DFT results

AlB2N2P [P3m1, no. 156]
functional: LDA
cell volume per atom: 9 A^3/atom